With rev-vdW-DF2//r²SCAN+rVV10, we obtain for N,N'-diisopropyl-N'',N''-dimethylguanidine adsorbed on α-cristobalite SiO2(101) with 4.9 single silanols per nm² (0.61 intact molecules per nm²) (remark: the same calculation in r2SCAN+rVV10 missed its lab check; at best metastable, as a reacted form is lower in r2SCAN+rVV10) an adsorbate binding energy Eb (more negative = stronger binding) of -1.16 eV.